RuCa2Cl6 [No. 12]
functional: r2SCAN+rVV10
magnetic moment per atom: 0.00 Bohr magnetons per atom

MgV$_3$O$_6$ [P1, No. 1]
functional: r2SCAN+U+rVV10
magnetic moment per atom: 0.00 Bohr magnetons per atom

zeta-Nb$_2$O$_5$
functional: r2SCAN+rVV10
magnetic moment per atom: 0.00 Bohr magnetons per atom

Ca$_2$GeO$_4$ [Fd$\bar{3}$m, No. 227]
functional: r²SCAN
magnetic moment per atom: 0.00 Bohr magnetons per atom

CuCl$_2$ [Pnnm, No. 58]
functional: HSE06+D3
remark: the magnetic order is undecided
magnetic moment per atom: 0.00 Bohr magnetons per atom

TmHfN$_2$ [R$\bar{3}$m, No. 166]
functional: r²SCAN
remark: 4f moments left out
magnetic moment per atom: 0.00 Bohr magnetons per atom

Hg$_2$SeS [P$\bar{4}$m2, No. 115]
functional: r2SCAN+rVV10
magnetic moment per atom: 0.00 Bohr magnetons per atom

vacancy-ordered double perovskite Rb$_2$ZrCl$_6$ [Fm$\bar{3}$m, No. 225]
functional: r2SCAN+rVV10
magnetic moment per atom: 0.00 Bohr magnetons per atom

HfNTe [P4/nmm, No. 129]
functional: revTPSS
magnetic moment per atom: 0.00 Bohr magnetons per atom

Ti2C [I41/amd]
functional: r²SCAN
magnetic moment per atom: 0.00 Bohr magnetons per atom

Na$_8$Bi$_7$SbO$_{24}$ [R3, No. 146]
functional: HSE
magnetic moment per atom: 0.00 Bohr magnetons per atom

K$_3$Zr(SO$_4$)$_3$F [R3, No. 146]
functional: HSE
magnetic moment per atom: 0.00 Bohr magnetons per atom